Ag1 W5 [Cmmm]; HISS (remark: without LO-TO splitting); highest zone-center phonon: 219 cm-1